First-principles data

Within r2SCAN, monoclinic Cu2ZnGeTe3S in Cm (uniaxial [010] strain of +3.6%, laterally clamped) is found to have a strain-induced change in total energy of 10.05 meV atom⁻¹ and a uniaxial stress (tension positive) of 3.445 GPa.
rhombohedral Be3Zn2SeTe4 in R3m (-0.75% axial strain in the [11-20] direction) was studied in SG4, where its strain-induced change in total energy equals 0.381 meV atom⁻¹ and its uniaxial stress (tension positive) equals -0.662 GPa.
tetragonal ordered Cd0.25Hg0.5Zn0.25Te in P-4m2 (ε_biax = +1% in the (110) plane) was studied in GAM, where its strain-induced change in total energy equals 0.569 meV atom⁻¹ and its average in-plane normal stress (+ tensile, − compressive) equals 0.332 GPa.
orthorhombic ordered InP0.75Sb0.25 in Amm2 (ε_biax = -0.75% in the (100) plane) was studied in r2SCAN, where its strain-induced change in total energy equals 1.064 meV atom⁻¹ and its average in-plane normal stress (+ tensile, − compressive) equals -0.851 GPa.